Simulation summary

Crystal; Symmetry; Functional; Result; expt.
LaCo2GeN; Cmcm; DFT (r2SCAN); ΔE_f -0.63 eV per atom; -
chalcopyrite ZnGeN2; -; hybrid DFT (HSE06); computed E_g 2.96 eV; ZnGeN2 (Pna21): band gap 3.4 eV (vapor-liquid-solid grown, photoluminescence)